Simulation summary

Be(HCO₃)₂ (beryllium bicarbonate) [C2/c] | G0W0 from r²SCAN | calculated fundamental band gap from G₀W₀ 10.68 eV
LiSrLa₃ZnSb₂O₁₂ [P1], point defect V_O | the study of a defect in HSE06 (with r²SCAN's lattice and size correction) | HSE06 donor ionization energy 2.49 eV | HSE06-calculated depth of the deepest anion vacancy defect level, measured from the nearer of the VBM and CBM 2.49 eV
2H-molybdenum diselenide | r2SCAN | bulk modulus 35 GPa [measured: bulk modulus = 45.7 GPa]
Be₄ON₂ [Fd-3m] | r²SCAN+rVV10 | shear modulus G 178 GPa | Young's modulus (Y) 416 GPa
NiV₂O₆ (nickel metavanadate) [C2/c], start: r²SCAN | DFT (r²SCAN) | r2SCAN mean-field band gap underlying one-shot GW 2.30 eV
Ac₂RuRhGe₂ [P-4m2] | PBEsol | formation energy -0.73 eV per atom
Zn7BeTeSe7 [R3m] | r2SCAN | formation energy -0.79 eV per atom
perovskite strontium germanate, (110) surface | r2SCAN | E_surf 1.28 J m⁻²
Ba₆Sb₂O [I4/mcm] | r2SCAN | atomic volume 44.4 Å^3/atom
BaSc₈Sn₂Te₈ [Cmcm] | r2SCAN | D_calc 5.46 g/cm³ | decomposition energy ΔE_d (compound minus competing phases) 45 meV atom⁻¹ | E_coh per atom 4.40 eV per atom | DOS at the Fermi level 0.25 per eV per atom
Ga(OH)₂F [P-1], (11-1) surface, against: InP | band alignment (HSE06, as a correction to r²SCAN+rVV10) (remark: about 0.5 eV more on a face of like energy) | ΔE_c relative to InP (HSE06, most stable surface) -0.05 eV | lower of the HSE06 electron and hole injection barriers from InP -0.05 eV
RbLiSn₂ [I4₁/acd] | r²SCAN+rVV10 | net spin moment 0.00 μB per atom
Se4S [C2] | r2SCAN | net spin moment 0.00 μB per atom
CoPt₂O [C2/m] | r2SCAN | bulk modulus 205 GPa
BaZnO₂ (barium zincate) [Pnma] | r2SCAN | formation energy -2.21 eV per atom
Tc3CO [P-3m1], (0001) surface | PBEsol | work function φ 6.76 eV